Crystal  Symmetry  Theory  Mean atomic volume of the structure optimised with a machine-learned potential and not with DFT [Å3/atom]  Formation energy from a machine-learning potential on its own relaxed structure without DFT relaxation [eV per atom]  ΔE$_{MLIP}$ vs. competing phases (MLIP-relaxed, not DFT-relaxed) [meV per atom]
CuScZr2N4  P-3m1  a learned potential, on a structure that the potential relaxed and DFT didn't  12.65  -1.481  45